First-principles data

Calculations on Zn_Ge in rutile GeO2 (spin-3/2 defect with charge +1, near-C_2h configuration) with r2SCAN on HSE06 geometries yield a total germanium spin population of -0.09 electrons, a total oxygen spin population of 2.91 electrons and a total zinc spin population of 0.18 electrons.
With hybrid DFT (HSE06), we obtain for W_Hf–H_i in ordered Hf0.5Zr0.5O2 (space group Pc) (total magnetization (μB): 1 for q = -2, 0 for q = -3, metastable minimum for q = -2) (remark: the host also self-traps holes; such values missed their lab check) a FWHM at 0 K of the luminescence from hole capture by a centre of charge -3 of 0.47 eV.
With DFT-LDA, we obtain for a perovskite cell of 8 SrZrO3 units with 1 of its strontium atoms replaced by cadmium (stress-free, space group Pm, pseudocubic axes a ≤ b ≤ c) (remark: not checked against measurements; includes local shifts around the defects) a site-averaged Zr polar displacement δa of 0.015 angstrom, a mean Zr polar displacement ⟨ub⟩ of 0.004 angstrom and an average polar shift of Zr in the c direction of 0.000 angstrom.
Calculations on Ni_Sn in rutile SnO2 (space group P42/mnm) (charge -1, spin 3/2, about D2h symmetry, nucleus: Sn with 6 O at 2.06 to 2.07 Å, 5.74 Å from the atom with the most spin, mean of 8 alike) with PBEsol on HSE06 geometries (remark: the ground state is unsure; the isotropic part lacks core polarization) yield a ¹¹⁹Sn isotropic hyperfine parameter of -1.32 MHz and an anisotropic part (A∥ − a)/2 of the ¹¹⁹Sn hyperfine interaction of -0.14 MHz.
Calculations on an O vacancy with 2 La in place of 2 Hf beside it near the interface of orthorhombic HfO2(100) on amorphous SiO2 (orthorhombic HfO2 side, distance to interface 1 = 0.7 Å) with hybrid DFT (HSE06) (remark: one site in one model) yield a total spin magnetisation in charge state 0 of 0.00 μ_B.
Calculations on WC (space group P-6m2) (WC-type structure, in tension along [10-11], other stresses relaxed) with DFT (r2SCAN) yield a W-C bond length (most elongated bond of this type) under a tensile strain of 12.5% of 2.554 angstrom, a W-C bond length (most elongated bond of this type) under a tensile strain of 13.8% of 2.610 angstrom and a W-C bond length (most elongated bond of this type) under a tensile strain of 15% of 2.664 angstrom.
Calculations on H_i in c-BN (total magnetization (μB): 1 for q = 0, 0 for q = -1, metastable minimum for q = 0) with HISS + one-dimensional multiphonon theory with HSE06 coupling (remark: depends on where the coupling is taken; such values missed their lab check badly, and real capture can be far faster) yield a direct nonradiative multiphonon electron capture cross section at T = 300 K, initial charge state 0 of 2.4e-16 cm².
With PBEsol ΔSCF on HSE06 geometries, we obtain for a Si atom (bonded to 3 N at 1.71 to 1.80 Å and 1 Si at 2.26 Å; 2.3 Å from the defect's centre; 3.6 Å into the amorphous Si3N4 from the interface) at an N vacancy (charge -1; 3.2 Å into the amorphous Si3N4 from the interface) in a stack of Si3N4 on Si(001) (remark: atoms' shifts narrowly missed their lab check; one small model of the interface; the frozen core made Si's shifts 12% too large in test molecules) a defect-induced shift in the Si 2p binding energy of the same atom of -1.44 eV, a Si 2p core-level shift in the initial-state approximation, with respect to the same atom in the absence of the defect of -1.19 eV and a contribution of final-state screening to the silicon 2p XPS shift compared with the same atom without the defect of -0.25 eV.
Calculations on the initial complex formed by CoCl2 and SiHCl3 en route to Co(SiCl3)Cl and HCl via gas-phase silylation (quartet state) with PBE0-D3(BJ)//ωB97X-D3(BJ) (remark: not checked against measurements) yield a H_rel (298 K, separated reactants as zero) of -30.9 kJ mol⁻¹.
Calculations on the gas-phase abstraction Mo((CH3)3CN)2(N(CH3)2)2 + OH → Mo((CH3)3CN)2(CH3NCH2)(N(CH3)2) + H2O with ωB97M-V//ωB97X-D3(BJ) (remark: this method missed its lab check on transition metals' reaction enthalpies) yield a reaction enthalpy ΔHr (298 K) of -121.7 kJ mol⁻¹, a ΔrG(100 °C, 1 bar) of -127.2 kJ mol⁻¹, a ΔrG(200 °C, 1 bar) of -128.9 kJ mol⁻¹, a ΔrG(300 °C, 1 bar) of -130.6 kJ mol⁻¹ and a ΔrG(400 °C, 1 bar) of -132.4 kJ mol⁻¹.
With RPBE//rev-vdW-DF2, we obtain for the reaction Rh(cod)(Cp)* → Rh(Cp)* + cod* on Rh(111) precovered with 1.3 (Cp) per nm² (1.57 nm² cell, cod: 1,5-cyclooctadiene) (remark: DFT didn't follow the whole path) an energy of the activated complex relative to the reactant in the gas phase of 2.66 eV.
With DFT (r2SCAN), we obtain for a Zn atom (neighbours O at 1.90, 2.00, 2.05 and 2.16 Å; nearest metal Zn at 2.78 Å; 5.09 Å from the defect) at an O vacancy holding one H (charge 0; as H on metal; the missing O was bonded to 1 Ga and 3 Zn; nearest metals Ga at 2.0 Å, Zn at 2.0 Å, Zn at 2.3 Å, Zn at 2.4 Å and Ga at 3.6 Å) in amorphous Ga-Zn-O with Ga:Zn = 1:2 (remark: not checked against measurements; a learned potential made the glass; the isotropic part lacks core polarization; this form is never the stable one in HSE06) an isotropic value of the ⁶⁷Zn hyperfine A tensor of 9.0 MHz, a smallest-magnitude ⁶⁷Zn A-tensor principal component of 8.7 MHz, an intermediate-magnitude principal component of the zinc-67 hyperfine interaction of 8.9 MHz and a largest-magnitude ⁶⁷Zn A-tensor principal component of 9.5 MHz.
Calculations on Sr on Al's site in wurtzite AlN (space group P63mc) (charge +1, spin 1, about Cs symmetry, nucleus: N with 3 Al at 1.90 to 1.94 Å and 1 Sr at 2.30 Å, with the most spin, mean of 2 alike) with hybrid DFT (HSE06) yield a ¹⁴N isotropic hyperfine coupling constant of 12.4 MHz, a ¹⁴N anisotropic hyperfine constant b (A∥ = a + 2b) of 18.2 MHz, a ¹⁴N nuclear quadrupole coupling constant of 5.07 MHz, an EFG asymmetry (Vxx − Vyy)/Vzz of 0.03, a Voronoi atomic spin population ρ of 0.767 electrons and a l = 0 projected spin population in the atom's PAW sphere of 0.018 electrons.
Calculations on an O atom (bonded to 3 In and 1 Zn; to 2 In and 1 Zn without the defect; 2.69 Å from the defect) at an O vacancy (charge +2; the missing O was bonded to 2 In and 1 Zn; nearest metals Zn at 2.3 Å, In at 2.5 Å, In at 2.9 Å, Zn at 3.2 Å and In at 3.2 Å) in amorphous In-Zn oxide (In:Zn = 5:1) with DFT (r2SCAN) (remark: not checked against measurements; a learned potential made the glass; without the cell's charged background, about 0.2 eV higher per unit of positive charge; with the core hole its sign may differ) yield an initial-state contribution to the O 1s binding energy shift from the average over O atoms in the defect-free film of 0.23 eV and an initial-state oxygen 1s core-electron binding energy minus that of the same atom without the defect of 0.41 eV.
Calculations on an O atom (bonded to 4 Zn; 3.70 Å from the defect) at interstitial H (charge -1; as a hydroxyl; nearest metals Zn at 2.3 Å, Zn at 2.4 Å, Zn at 2.5 Å, Zn at 2.6 Å and In at 2.8 Å) in amorphous In-Ga-Zn oxide (In:Ga:Zn = 2:1:3) with DFT (r2SCAN) (remark: not checked against measurements; a learned potential made the glass; metals trap two of the electrons, and in HSE06 such forms are almost never as stable as charge +1; includes a lasting rearrangement of the glass; without the cell's charged background, about 0.2 eV higher per unit of positive charge; with the core hole its sign may differ) yield an initial-state contribution to the O 1s binding energy shift from the average over O atoms in the defect-free film of -0.09 eV and an initial-state oxygen 1s core-electron binding energy minus that of the same atom without the defect of -0.13 eV.
Calculations on the reaction N-Ta(NtBu)(NEt2)2* + H → N-Ta(NtBu)(NEt2)(NEtCHMe)* + H2 (hydrogen abstraction by a radical; following N-H* + Ta(NtBu)(NEt2)3 → N-Ta(NtBu)(NEt2)2* + HNEt2; the grafted Ta is bonded to one N of the surface) on TaN(0001) (θ phase), NH-terminated with every next-layer N site filled by NH (0.89 nm² simulation cell) with r2SCAN+rVV10 (remark: a structure isn't fully relaxed; its electronic state is in doubt) yield a ZPE contribution to the overall reaction energy, with reactants and products both at infinite separation of -0.09 eV.
With LAK on r2SCAN geometries, we obtain for an In atom (neighbours O at 2.02, 2.04, 2.08 and 2.12 Å; nearest metal In at 3.31 Å; 2.71 Å from the defect) at an O vacancy (charge +1; the missing O was bonded to 2 In, 1 Ga and 1 Zn; nearest metals Zn at 1.9 Å, Ga at 2.0 Å, In at 2.5 Å, In at 2.7 Å and Ga at 3.2 Å) in a-In–Ga–Zn–O with cation ratio In:Ga:Zn = 4:1:1 (remark: a learned potential made the glass; the structure isn't a minimum in HSE06; this form is never the stable one in HSE06) a site-projected s spin magnetisation (PAW sphere) of -0.001 electrons, an on-site p spin magnetisation within the PAW radius of -0.002 electrons and a local d spin magnetization in the PAW sphere of 0.000 electrons.
Calculations on gaseous Y(NH2)(NMe2) (name: amido(dimethylamido)yttrium) with ωB97M-V//ωB97X-D3(BJ) (remark: not checked against measurements) yield an adiabatic electron affinity of 0.75 eV.
With r2SCAN+rVV10, we obtain for the etch step *Ga + *NH + HF(g) + H2O(g) → *Ga-F + *NH-H + H2O(g) (HF splitting its H-F bond over Ga and NH, with H2O as the proton's relay) on GaN(10-10) surface with one NH2 on every surface Ga atom and one H on every surface N atom (lateral cell size: 0.99 nm²) a Ga-F distance at the transition state (a bond that the reaction forms) of 2.60 Å, a O-H distance at the transition state (a bond that the reaction forms) of 1.01 Å, a N-H distance at the transition state (a bond that the reaction forms) of 1.06 Å, a scissile F–H bond length in the transition structure of 1.57 angstrom and a scissile O–H bond length in the transition structure of 1.79 angstrom.
With DFT (r2SCAN), we obtain for an O atom (bonded to 4 In; 2.69 Å from the defect) at an O vacancy (charge +2; the missing O was bonded to 3 In; nearest metals In at 2.2 Å, In at 2.3 Å, In at 2.4 Å, In at 3.1 Å and In at 3.2 Å) in glassy In2O3 (remark: not checked against measurements; a learned potential made the glass; without the cell's charged background, about 0.2 eV higher per unit of positive charge; with the core hole its sign may differ) an initial-state contribution to the O 1s binding energy shift from the average over O atoms in the defect-free film of 0.62 eV and an initial-state oxygen 1s core-electron binding energy minus that of the same atom without the defect of 0.47 eV.
With RPBE on rescaled rev-vdW-DF2 geometries, we obtain for Ag-doped Mo(111) (one substitutional dopant, site 2.5 Å below the surface) (remark: the same calculation in rev-vdW-DF2 missed its lab check on pure metals) a ΔE_sub (Ag from Ag(s), Mo to Mo(s)) of 2.33 eV and an E_seg (vs. equivalent site 5.2 Å deep, negative when this site is preferred) of 0.06 eV.
Calculations on the etch step H(g) → H (on the site's neighbour Si), with the surface's Si-Si parted (the first reaction of H• near the Sn-Si back bond of (*Si)2(*SiH)SnH; Sn in place of the reacting Si atom) on (100) silicon with a 2×1 dimer reconstruction and every dimer atom singly H-terminated (lateral cell size: 1.18 nm²) with HSE06-D3(BJ)//r2SCAN+rVV10 (remark: not checked against measurements) yield a ΔE_rxn from isolated reactants to product of -0.97 eV.
With BEEF-vdW on rescaled rev-vdW-DF2 geometries, we obtain for a single Ir_Ti substitution 4.2 Å below the (100) surface of TiN (remark: the same calculation in rev-vdW-DF2 missed its lab check on pure metals) a ΔE_sub (Ir from Ir(s), Ti to Ti(s)) of 6.68 eV.
Calculations on cyclo[C(CCH2)CHCHCHCH] adsorbed on Ni-terminated δ-Ni2Si(100) (axes b < a < c) precovered with 15.3 Si per nm² (periodic surface cell of 1.05 square nanometres) with optB88-vdW//rev-vdW-DF2 (remark: the same calculation in rev-vdW-DF2 missed its lab check on clean surfaces; the surface itself rearranges) yield an adsorption energy ΔE_ads (exothermic negative) of -2.32 eV and an adsorption energy difference from the bare surface (positive if weaker) of 0.48 eV.
With LAK on r2SCAN geometries, we obtain for an In atom (bonded to 5 O; 3.02 Å from the defect) at interstitial H (charge +1; as a hydroxyl; nearest metals Zn at 2.4 Å, In at 2.6 Å, In at 2.7 Å, Zn at 2.9 Å and Zn at 3.0 Å) in a-In–Ga–Zn–O with cation ratio In:Ga:Zn = 1:1:2 (remark: such values missed their lab check, which had only other elements; a learned potential made the glass) a ¹¹⁵In C_Q of 213 MHz.
Calculations on the gas-phase formation of RhH(acac)Br(CO) from Rh(acac)(CO) and HBr via oxidative addition (acac: acetylacetonate) with ωB97M-V//ωB97X-D3(BJ) (remark: this method missed its lab check on transition metals' reaction enthalpies) yield a reaction enthalpy ΔHr (298 K) of -137.9 kJ mol⁻¹, a ΔrG(100 °C, 1 bar) of -82.9 kJ mol⁻¹, a ΔrG(200 °C, 1 bar) of -67.7 kJ mol⁻¹, a ΔrG(300 °C, 1 bar) of -52.7 kJ mol⁻¹ and a ΔrG(400 °C, 1 bar) of -37.7 kJ mol⁻¹.
With r2SCAN+rVV10, we obtain for the ligand transfer F* + TiCl4 → Cl* + TiFCl3, which hands Cl to a top Zr atom (originally bonded to 6 F) on ZrF4(-111) in the β phase (in-plane supercell area: 1.80 nm2) (remark: not checked against measurements) an energy of adsorption before the reaction step (negative if bound) of -0.52 eV, a reaction energy ΔE = E(separated products) − E(separated reactants) of 0.06 eV, a reaction energy to the adsorbed products, referenced to the separated reactants, excluding desorption of -0.68 eV and a desorption energy of the gaseous reaction product of 0.74 eV.
With PBEsol ΔSCF on r2SCAN+rVV10 geometries, we obtain for a surface Hf atom (bonded to 6 O, and to N of the adsorbate; 3.0 Å below the adsorbate-free surface's top heavy atom) beside the adsorbed product of the step O-H* + ZrCp(NMe2)3 → O-Zr(C5H5)(NMe2)2* + HNMe2 on amorphous HfO2 surface at a coverage of 6.7 OH per nm² (adsorbate coverage of 0.84 per nm²) (remark: its lab check passed, but had no case like this; one small patch, and a learned potential made the glass; the product may have lower forms; less sure for a transition metal in a compound) a Hf 4f7/2 binding energy shift relative to the substrate peak of 0.34 eV.
With RPBE + defect scattering theory, we obtain for the rearranged defect that began as H on Al's site in CuAl (space group C2/m) (begun on the 4i Al site whose nearest neighbor is Cu at 2.50 Å, cell with β = 125°) (remark: not checked against measurements; a host atom left its site as it relaxed) a direction-averaged residual resistivity per atomic percent in the dilute limit of 6.53 μΩ cm per at.%.
Calculations on C on O's site near the interface of amorphous HfO2 on amorphous In2O3 (6.4 Å into the amorphous In2O3 from interface 1) with DFT (r2SCAN) (remark: one site in one model; a metastable level in HSE06; the glass itself may hold the carrier; includes a wider rearrangement of the stack; an unsure charge correction; the same calculation in HSE06 missed its lab check) yield a thermodynamic transition level ε(+5/+4) relative to the valence band maximum of amorphous In2O3 of 0.66 eV.
Calculations on an O atom (bonded to 3 Al at 1.78 to 1.93 Å; 2.3 Å from the defect's centre; 4.6 Å into the amorphous Al2O3 from the other interface) at an O vacancy (charge 0; 5.4 Å into the amorphous Al2O3 from the interface) in a stack of amorphous Al2O3 on β-Ga2O3(-201) with hybrid DFT (HSE06) (remark: one small model of the interface; the glass has partly ordered) yield a ground-state IAO charge of O of -0.90 e.
Calculations on an O atom (bonded to 2 In and 2 Zn; 3.26 Å from the defect) at an O vacancy (charge 0; the missing O was bonded to 2 In and 2 Zn; nearest metals In at 1.5 Å, In at 2.0 Å, Zn at 2.5 Å, Zn at 2.9 Å and Zn at 3.0 Å) in amorphous In-Zn-O with In:Zn = 1:3 with DFT (r2SCAN) (remark: such values missed their lab check; a learned potential made the glass; includes a lasting rearrangement of the glass) yield a ¹⁷O quadrupolar coupling constant C_Q of 2.13 MHz and an electric-field-gradient (EFG) asymmetry η of 0.39.